Computed values

optB88-vdW//rev-vdW-DF2 run on reaction Ru(CH2CHCH2)2(cod)* → Ru(cyclo[CCH2CH2CHCHCH2CH2CH])(CH2CHCH2)2* + H* on Ru(0001) precovered with 7.5 CO per nm², 1.59 nm² cell, cod: 1,5-cyclooctadiene (remark: the same calculation in rev-vdW-DF2 missed its lab check on clean surfaces' barriers; the barrier may be too high, as the path starts above the reactants' lowest state) finished: reaction barrier measured from the adsorbed reactant = 1.84 eV
optB88-vdW//rev-vdW-DF2 run on elementary step CCCHCHCHCC* + * → CCHCHCHCC* + C* on Rh(100) (remark: the same calculation in rev-vdW-DF2 missed its lab check; the barrier may be far too high, as the path may not begin at the reactant's lowest pose) finished: reaction barrier measured from the adsorbed reactant = 1.43 eV